Computed values

Na₂CaCdAs₂ (space group Pmc2₁, orthorhombic)
functional: HSE06 with spin-orbit coupling
HSE06 valence-band-edge Rashba constant: 0.98 eV Å
overall proportion of CBM spin polarization along one axis from HSE06: 61 %
difference between the minimum direct gap and the fundamental gap (HSE06+SOC): 0.00 eV
HSE06 overall share of valence-band-edge spins along a single axis: 100 %
valley splitting energy at the top of the valence band with the HSE06 hybrid functional: 0.000 meV